Simulation summary

We ran PET-OMat-S (machine-learned potential) on Al2 Ba1 Ga1 In1 Sr1 (#44) and found that its volume is 29.0 Å^3/atom.